Calculated properties

PET-OMAD-S (machine-learned potential) run on tetragonal ordered Hf0.5Zr0.5O2 (space group I4_1/a, no. 88) finished: volume = 11.0 Å³ per atom